[r2SCAN meta-GGA] CuAlGe (space group F-43m), (110) surface, 10.1 Å film: electronic density of states near the Fermi level (within about 0.2 eV) = 0.328 states/eV per atom
[HSE06 hybrid DFT] AgAl3 (space group #129), (110) slab, film 10.2 angstroms in thickness: electronic density of states near the Fermi level (within about 0.2 eV) = 0.386 states/eV per atom